Calculated properties

Task: estimate the PET-OMat-S+D3(BJ) (machine-learned potential) result for trigonal In$_3$Ga$_2$AlAs$_6$ (#156).
Answer: enthalpy of formation -0.21 eV per atom

Q: What does MACE-MPA-0 (machine-learned potential) give for tetragonal Ca$_2$SbNbO$_6$ (#123) (remark: without LO-TO splitting)?
A: The maximum zone-center phonon frequency (no LO-TO splitting) is 569 cm-1.

Q: What does PET-OMAD-S (machine-learned potential) give for cubic SnSi$_7$ (#215) ((001) plane strained biaxially by +1%)?
A: The atomic volume is 21.8 Å³ per atom.

Q: What does SevenNet-0+D3(BJ) (machine-learned potential) give for marshite (CuI)?
A: The energy difference ΔE with respect to the R3m phase is -0.05 meV per atom.

Task: estimate the GGA-PBE result for orthorhombic La$_3$ReO$_8$ (#63).
Answer: theoretical smallest direct gap 2.054 eV

Task: estimate the GGA-PBE result for rhombohedral MgZnGe$_2$O$_6$ (#146) (remark: doubtful: it includes the strain energy of another functional's geometry).
Answer: enthalpy of formation -1.80 eV per atom

Q: What does GGA-PBE give for C15 NaPt$_2$ (#227)?
A: The enthalpy of formation is -0.36 eV per atom.

Task: estimate the PBE+D3(BJ) result for rhombohedral WSeTe (#160).
Answer: ρ 9.836 g/cm^3, average nearest-neighbor distance ⟨d$_{NN}$⟩ 2.601 Å, unit-cell parameter a 3.390 Å, c lattice constant 19.87 Å and ⟨d⟩ from the W site to its 6 NNs 2.629 Å

Task: estimate the GGA-PBEsol result for 3R-ScCuO$_2$ (+2.4% [0001] uniaxial strain, lateral dimensions fixed).
Answer: ε(0) 14.3

Task: estimate the r2SCAN meta-GGA result for orthorhombic Sr$_2$CaCr$_2$O$_7$ (#63).
Answer: maximum spin magnetic moment on a single atom 1.990 Bohr magnetons

Task: estimate the r2SCAN meta-GGA result for trigonal Ga$_4$Te$_3$Se (#156) (+3% [0001] uniaxial strain, lateral dimensions fixed).
Answer: electron effective mass m* 0.17 m_e

Task: estimate the HSEsol result for a sheet of NiIBr (+2% biaxial strain in its plane) (remark: doubtful).
Answer: EA 3.84 eV

Task: estimate the GGA-PBEsol result for CuZr (Cm).
Answer: shortest center-to-vertex distance in the Zr coordination polyhedron 2.678 Å and distance from zirconium to the furthest atom in its first coordination sphere 3.323 Å

Task: estimate the PET-MAD-S 1.6+D3(BJ) (machine-learned potential) result for rhombohedral SnSi$_6$C$_7$ (#160) (-0.75% strain applied along the [0001] axis).
Answer: atomic volume 11.0 Å³ per atom

Q: What does GGA-PBE give for In2GaAlAs4 (P-42m) (on the lattice of In2GaAlSb4)?
A: The average nearest-neighbor distance ⟨d$_{NN}$⟩ is 2.743 Å and the ⟨d⟩ from the As site to its 4 NNs is 2.786 Å.

Task: estimate the PET-OMat-S (machine-learned potential) result for tetragonal MoFeGa (#107).
Answer: enthalpy of formation -0.07 eV per atom

Task: estimate the MACE-MPA-0 (machine-learned potential) result for ilmenite-type MnSnO$_3$ ((0001) plane strained biaxially by -3%).
Answer: strain energy per atom 22.36 meV per atom and mean in-plane stress (negative in compression) -9.559 GPa

Q: What does HSE06@PBE give for tetragonal Li$_2$ZnCdP$_2$ (#115) (-2% strain applied along the [100] axis)?
A: The theoretical bandgap is 1.71 eV.

Q: What does GFN1-xTB (tight binding) give for Si5GeN8 (Cc) (-0.8% uniaxial strain along [100])?
A: The hole effective mass (harmonic mean over directions) is 2.419 m_e, the strain energy per atom is 0.507 meV per atom and the stress along the uniaxial loading direction (positive for tension) is -1.745 GPa.

Q: What does PET-OMAD-S (machine-learned potential) give for Hf2Ti2C3N (R-3m) (-1.5% uniaxial strain along [0001])?
A: The atomic volume is 10.8 Å³ per atom.

Task: estimate the GGA-PBE result for Al2O3 (R3m).
Answer: lowest q = 0 optical phonon frequency ν$_{opt}$ (minus sign if imaginary) 218.4 cm-1

Q: What does GGA-PBEsol give for FeNi (Pm-3m)?
A: The ρ is 8.625 g/cm^3, the average nearest-neighbor distance ⟨d$_{NN}$⟩ is 2.429 Å, the unit-cell parameter a is 2.804 Å and the minimum nearest-neighbour distance for Ni is 2.429 Å.
Experiment gives FeNi (tetrataenite, P4/mmm) a density of 8.275 g/cm³ (calculated from cell).

Q: What does MACE-MPA-0 (machine-learned potential) give for hexagonal SrNi$_2$Ag$_3$ (#191) ((0001) plane strained biaxially by -1%)?
A: The strain energy per atom is 1.297 meV per atom and the mean in-plane stress (negative in compression) is -1.097 GPa.

Q: What does GGA-PBEsol give for rhombohedral InAlO$_3$ (#160) ((11$\bar{2}$0) plane strained biaxially by -1%)?
A: The atomic volume is 10.8 Å³ per atom.

Task: estimate the r2SCAN meta-GGA result for NiAs-type SnCu (#194) (+0.5% strain applied along the [0001] axis).
Answer: average transverse strain -0.113 %

Q: What does SevenNet-l3i5+D3(BJ) (machine-learned potential) give for cubic YPdSb (#216) (cell parameters taken from YNiSb)?
A: The longitudinal acoustic velocity (polycrystalline average) is 4.756 km/s, the speed of sound (shear waves, polycrystal) is 2.272 km/s and the Debye temperature derived from elastic moduli is 276.9 K.

Task: estimate the r2SCAN meta-GGA result for cubic SrCaHfZrO$_6$ (#216) (pressurized to 12 GPa).
Answer: theoretical bandgap 4.19 eV

Task: estimate the GGA-PBEsol result for orthorhombic SrInGa (#62).
Answer: atomic volume 25.8 Å³ per atom

Task: estimate the r2SCAN meta-GGA result for tetragonal SrBaZr$_2$O$_6$ (#123) (+0.75% strain applied along the [100] axis).
Answer: c lattice constant 8.344 Å, ρ 5.705 g/cm^3, average nearest-neighbor distance ⟨d$_{NN}$⟩ 2.255 Å, shortest center-to-vertex distance in the Ba coordination polyhedron 2.963 Å, distance from barium to the furthest atom in its first coordination sphere 2.999 Å and average transverse strain -0.148 %

Task: estimate the GGA-PBE result for Mg2SiO4 (Pbam) (at 7.5 GPa).
Answer: enthalpy difference with respect to the Pnma structure 107.6 meV per atom

Task: estimate the GGA-PBE result for hexagonal Bi$_2$InGaO$_6$ (#187) (pressurized to 3 GPa).
Answer: electron effective mass m* 0.39 m_e

Q: What does r2SCAN meta-GGA give for trigonal YLuO$_3$ (#156) ((0001) plane strained biaxially by -2%)?
A: The ε$_⊥$ (normal to the (0001) plane) is 2.233 %.